Task: estimate the r2SCAN result for Bi1 O6 Ta1 Ti1 (P-31c).
Answer: electric field gradient V$_{zz}$ at Bi -6.86 ×10²¹ V/m², asymmetry parameter η of the Bi EFG tensor 0.00, modulus of the bismuth nuclear quadrupole coupling e²Qq/h 70.0 MHz, max. NQR freq. (Bi) 11.7 MHz, electric field gradient V$_{zz}$ at Ti 0.51 ×10²¹ V/m² and asymmetry parameter η of the Ti EFG tensor 0.00

Task: estimate the r2SCAN result for Ga2 Nb3 Ti1 (Cmmm).
Answer: electric field gradient V$_{zz}$ at Ti 2.73 ×10²¹ V/m², asymmetry parameter η of the Ti EFG tensor 0.17, modulus of the titanium nuclear quadrupole coupling e²Qq/h 16.3 MHz, max. NQR freq. (Ti) 3.48 MHz, electric field gradient V$_{zz}$ at Ga -4.42 ×10²¹ V/m² and asymmetry parameter η of the Ga EFG tensor 0.73

Q: What does r2SCAN give for Zr3NiPdAuZn3 (P-6)?
A: The electric field gradient V$_{zz}$ at Zr is 2.64 ×10²¹ V/m², the asymmetry parameter η of the Zr EFG tensor is 0.52, the modulus of the zirconium nuclear quadrupole coupling e²Qq/h is 11.2 MHz, the max. NQR freq. (Zr) is 3.21 MHz, the electric field gradient V$_{zz}$ at Ni is 5.79 ×10²¹ V/m² and the asymmetry parameter η of the Ni EFG tensor is 0.00.

Q: What does r2SCAN give for MgAg2Zn2Ga2 (C2/m)?
A: The electric field gradient V$_{zz}$ at Zn is -1.59 ×10²¹ V/m², the asymmetry parameter η of the Zn EFG tensor is 0.91, the modulus of the zinc nuclear quadrupole coupling e²Qq/h is 4.68 MHz, the max. NQR freq. (Zn) is 1.26 MHz, the electric field gradient V$_{zz}$ at Ga is -5.92 ×10²¹ V/m² and the asymmetry parameter η of the Ga EFG tensor is 0.63.

Q: What does r2SCAN+rVV10 give for Ba2 Mn1 P2 (Ibam)?
A: The electric field gradient V$_{zz}$ at Ba is -5.46 ×10²¹ V/m², the asymmetry parameter η of the Ba EFG tensor is 0.11, the modulus of the barium nuclear quadrupole coupling e²Qq/h is 31.1 MHz, the max. NQR freq. (Ba) is 15.6 MHz, the electric field gradient V$_{zz}$ at Mn is -1.16 ×10²¹ V/m² and the asymmetry parameter η of the Mn EFG tensor is 0.32.

Q: What does r2SCAN give for As1 Ge2 S3 Y6 (C2/m)?
A: The electric field gradient V$_{zz}$ at Ge is 0.76 ×10²¹ V/m², the asymmetry parameter η of the Ge EFG tensor is 0.14, the modulus of the germanium nuclear quadrupole coupling e²Qq/h is 3.58 MHz, the max. NQR freq. (Ge) is 0.596 MHz, the electric field gradient V$_{zz}$ at As is 2.09 ×10²¹ V/m² and the asymmetry parameter η of the As EFG tensor is 0.48.

Task: estimate the r2SCAN+rVV10 result for Cr1 I1 Te1 (Pmmn).
Answer: electric field gradient V$_{zz}$ at I -29.3 ×10²¹ V/m², asymmetry parameter η of the I EFG tensor 0.15, modulus of the iodine nuclear quadrupole coupling e²Qq/h 487 MHz and max. NQR freq. (I) 146 MHz

Task: estimate the r2SCAN+rVV10 result for Au3 Bi4 Pd1 Sr2 (P-4m2).
Answer: electric field gradient V$_{zz}$ at Sr -0.76 ×10²¹ V/m², asymmetry parameter η of the Sr EFG tensor 0.42, modulus of the strontium nuclear quadrupole coupling e²Qq/h 5.62 MHz, max. NQR freq. (Sr) 0.923 MHz, electric field gradient V$_{zz}$ at Pd -0.85 ×10²¹ V/m² and asymmetry parameter η of the Pd EFG tensor 0.00

Task: estimate the r2SCAN result for SrAl2O4 (C2).
Answer: electric field gradient V$_{zz}$ at Sr -8.60 ×10²¹ V/m², asymmetry parameter η of the Sr EFG tensor 0.45, modulus of the strontium nuclear quadrupole coupling e²Qq/h 63.5 MHz and max. NQR freq. (Sr) 10.4 MHz

Q: What does r2SCAN give for Ru3 Y2 Zn1 (R-3m)?
A: The electric field gradient V$_{zz}$ at Zn is -6.15 ×10²¹ V/m², the asymmetry parameter η of the Zn EFG tensor is 0.00, the modulus of the zinc nuclear quadrupole coupling e²Qq/h is 18.1 MHz and the max. NQR freq. (Zn) is 5.44 MHz.

Task: estimate the r2SCAN+U result for K1 O4 Pa1 V1 (Imma).
Answer: electric field gradient V$_{zz}$ at K 2.75 ×10²¹ V/m², asymmetry parameter η of the K EFG tensor 0.55, modulus of the potassium nuclear quadrupole coupling e²Qq/h 4.01 MHz, max. NQR freq. (K) 2.10 MHz, electric field gradient V$_{zz}$ at V 1.31 ×10²¹ V/m² and asymmetry parameter η of the V EFG tensor 0.52

Q: What does r2SCAN+rVV10 give for Al1 Ba1 (P6$_{3}$/mmc)?
A: The electric field gradient V$_{zz}$ at Ba is -4.08 ×10²¹ V/m², the asymmetry parameter η of the Ba EFG tensor is 0.00, the modulus of the barium nuclear quadrupole coupling e²Qq/h is 23.3 MHz and the max. NQR freq. (Ba) is 11.6 MHz.